Calculated properties

Calculations on the diamond(100)–Rh2Ge interface with r2SCAN yield an interfacial energy σ of 4.42 J/m².
Calculations on ZrAl3 on SiGe(001) with r2SCAN yield an interfacial energy σ of 0.57 J/m².
With r2SCAN, we obtain for the ZnO(0001)–Nb5Si3 interface an interfacial energy σ of -0.09 J/m².
With r2SCAN, we obtain for the AlAs(001)–NiAl interface an interfacial energy σ of 1.34 J/m².
With r2SCAN, we obtain for the InAlP2(110)–PtSi interface an interfacial energy σ of 0.80 J/m².
With r2SCAN, we obtain for the AlGaN2(0001)–Zr6FeAl2 interface an interfacial energy σ of -0.06 J/m².
Calculations on the ZnS(110)–MgCu2 interface with r2SCAN yield an interfacial energy σ of -0.34 J/m².
With r2SCAN, we obtain for the 3C-SiC(100)–Mg5Ga2 interface an interfacial energy σ of 2.03 J/m².